First-principles data

Crystal, Space group, Method, Remark, Calculated band gap E_g [eV]
Mg4Sr3ON4, "R-3m, rhombohedral", DD-r²SCANH with spin-orbit coupling, -, 3.76
Mg2GeTe4, I-4, DFT-HSE06, -, 1.50
Ca(O2)2, I41/amd, r²SCAN+rVV10, -, 0.00
InScNa2S4, "R-3m, rhombohedral", r²SCAN+rVV10, -, 2.19
SrB2C2, "I4/mcm, tetragonal", DFT-HSE06, -, 0.87
Na2SbAsO6, R3, G0W0 with spin-orbit coupling, -, 5.94
VAlBeO4, "P4122, tetragonal", DFT-HSE06, -, 1.72
Sc2Ba6Te3O18, "Immm, orthorhombic", DFT-HSE06, -, 4.95
Bi4TiSi2O12, I-42d, DFT-r2SCAN, -, 4.19
ordered W0.5Mo0.5O3, "P21, monoclinic", DFT-HSE06, -, 3.15
SiNF, Pca21, DFT-HSE06, -, 7.22
MgK2O2, "Ibam, orthorhombic", DFT-HSE06, -, 4.19
MoGaAl, P3212, DFT-HSE06, -, 0.00
Sr2MgCl6, P-3, DFT-HSE06, -, 6.51
Ti3Nd2O9, "Cm, monoclinic", DFT-HSE06, 4f levels left out, 3.86
Ca6Cd2As2S5, R-3m, DFT-HSE06, -, 1.24